Simulation summary

Task: estimate the PBEsol result for MgCdS2 (P-4m2) (on the lattice of MgCdSe2).
Answer: compression modulus 31 GPa

Q: What does HSE06 give for ZrNb2AlC2 (P63/mmc, no. 194)?
A: The calculated energy band gap is 0.00 eV.

Q: What does optB88-vdW give for TiSiGe (Fdd2) (+3% uniaxial strain along [100])?
A: The D(E) averaged from about 0.2 eV below to about 0.2 eV above EF is 0.357 states/eV per atom.

Q: What does r2SCAN give for HgCdSTe (R3m, no. 160) ((0001) in-plane biaxial strain of +2%, no out-of-plane cell relaxation)?
A: The mean nearest-neighbor separation is 2.655 Å, the shortest Hg–X distance (X in the first shell) is 2.708 Å and the largest Hg–ligand distance in the first coordination shell is 2.844 Å.

Task: estimate the PBEsol result for MoCo7 (P-6m2).
Answer: compression modulus 260 GPa

Q: What does PBEsol give for Zr2PtNiSi4 (Pm)?
A: The D(E) averaged from about 0.2 eV below to about 0.2 eV above EF is 0.536 states/eV per atom.

Q: What does r2SCAN+rVV10 give for GeP4S7 (P-3m1, no. 164)?
A: The enthalpy of formation is 0.00 eV per atom.

Q: What does HSE06+BSE give for pyrochlore Lu2Pt2O7?
A: The reflectivity R(λ = 589 nm) is 19.89 % and the real part of the complex refractive index at 589 nm is 2.610.

Q: What does HSE06 give for Mg2PN3 (Cmc21, no. 36)?
A: The calculated lowest direct bandgap is 5.845 eV and the median optical transition energy is 11.02 eV.

Task: estimate the rSCAN result for Ge8H26Al2N4 (P-1, no. 2).
Answer: harmonic mean of the directional hole effective masses 2.547 mₑ

Q: What does HSE06 give for Sn3Sb2Se3Te3 (C2/m, no. 12)?
A: The calculated energy band gap is 0.00 eV.

Q: What does r2SCAN+rVV10 give for PtVMoS6 (Cm, no. 8) (under an applied pressure of 4 GPa)?
A: The volume is 16.6 Å³/atom.

Q: What does LDA give for CdHfN2 (P3m1) (remark: without LO-TO splitting)?
A: The highest phonon wavenumber at q = 0 (without LO–TO splitting) is 673 1/cm.

Task: estimate the MACE-MPA-0 (machine-learned potential) result for Pb4SnS3Se2 (I4/mmm).
Answer: enthalpy of formation -0.52 eV per atom

Q: What does PBEsol give for V2CrMn (Fm-3m, no. 225)?
A: The single-crystal elastic constant C44 is 76.19 GPa, the VRH Poisson's ratio is 0.316, the polycrystalline longitudinal sound velocity is 7.278 km/s, the polycrystalline shear wave velocity is 3.775 km/s and the Debye temperature ΘD from the average sound velocity is 554.8 K.

Task: estimate the OFR2 result for Sn2ZrS4Te2 (P-3m1).
Answer: D(E) averaged from about 0.2 eV below to about 0.2 eV above EF 0.274 states/eV per atom

Q: What does PBEsol give for wolframite InTaO4 (under biaxial strain of -1% in the (001) plane)?
A: The calculated energy band gap is 3.66 eV.

Q: What does rev-vdW-DF2 give for ScMn2Ga5 (I4/mmm) (spins ferromagnetic) (remark: doubtful: it includes the strain energy of another functional's geometry)?
A: The enthalpy of formation is -0.31 eV per atom.

Q: What does PBEsol give for Hf2N2O (C2/m, no. 12) (under biaxial strain of -2% in the (001) plane)?
A: The calculated energy band gap is 1.82 eV.

Q: What does r2SCAN give for InAl2GaSb3As (Pm, no. 6)?
A: The average of the 4 shortest interatomic distances from the Sb site is 2.707 Å.

Q: What does SOGGA give for Ta2Pd (I4/mcm)?
A: The lowest ω_opt(Γ) (< 0 if imaginary) is 68.11 1/cm.

Q: What does r2SCAN give for SnC (P63mc) (+1.6% uniaxial strain along [11-20], other dimensions held)?
A: The harmonic mean of the directional hole effective masses is 0.219 mₑ, the energy relative to the unstrained structure is 3.281 meV atom⁻¹ and the σ_uniaxial (tensile > 0) is 4.205 GPa.

Task: estimate the revTPSS result for Pb2Ge2SSe3 (Cmmm) (remark: doubtful: it includes the strain energy of another functional's geometry).
Answer: enthalpy of formation -0.33 eV per atom

Q: What does PBEsol give for CoPd4Ga5 (P4/mmm) (on the lattice of CoPd4Al5)?
A: The D(E) averaged from about 0.2 eV below to about 0.2 eV above EF is 0.424 states/eV per atom, the spin polarization around the Fermi energy is -4.87 % and the maximum site-projected spin moment is 0.681 μB.